Cu6RuPdN2 (P4/mmm)
functional: PBEsol
magnetic moment: 0.2 μB per atom

MnPbCl2I2, 2D sheet
functional: r²SCAN
magnetic moment: 0.8 μB per atom

KSrMnO3 (potassium strontium manganese oxide) (Cmce, no. 64)
functional: r²SCAN
magnetic moment: 0.0 μB per atom

Mn3FeNi12 intermetallic (P4/mmm, no. 123), (001) in-plane biaxial strain of +1.5%
functional: PBEsol
magnetic moment: 1.1 μB per atom

MoVS4 (molybdenum vanadium sulfide) (P-6m2, no. 187), uniaxial strain ε = +2% along [1-100]
functional: PBEsol
magnetic moment: 0.1 μB per atom

Co5Ru3 intermetallic (P-6m2, no. 187)
functional: revPBE
magnetic moment: 1.0 μB per atom

Eu2AgCuSb2 (europium silver copper antimonide) (P-6m2, no. 187)
functional: PBE
magnetic moment: 2.3 μB per atom

PtPdNi2 intermetallic (C2/m, no. 12)
functional: WC
magnetic moment: 0.5 μB per atom